| crystal | space group | system | functional | ratio of the best axis's peak power factor with electrons at 900 K by AMSET to the worst axis's at that doping | peak figure of merit with electrons at 900 K for an assumed lattice | electrons' deformation potential [eV] | electronic permittivity, as AMSET was given it | static permittivity, as AMSET was given it | polar phonon's effective energy [meV] |
|---|---|---|---|---|---|---|---|---|---|
| InAgSiTe<sub>4</sub> | I-4, No. 82 | temperature: 900, carriers: electrons, doping: 19 | r²SCAN | 1.9 | 0.96 | 1.1 | 9.3 | 11.6 | 19 |